Simulation summary

We ran r²SCAN+U on a monoclinic Ge2MoO6(11-1) slab (space group C2/c, No. 15) (O termination above Ge, from the bulk band edges) and found that its electron affinity is 5.01 eV.
We ran r2SCAN on a tetragonal ZnTa2O6(100) slab (space group P42/mnm, No. 136) (3 O termination above ZnTa2, from the bulk band edges) and found that its electron affinity is 4.51 eV.